First-principles data

Crystal  Case  Method  Remark  ΔE_rem (minimum over sites found, any ligands supplied by the surface) [eV]
initially bare m-WO₃(001) after substitution of 2.8 O/nm² by 2 Cl per O removed  removal of one surface atom as WO2Cl2(g), 1.08 nm² supercell  r2SCAN+rVV10  not checked against measurements; an upper bound  3.55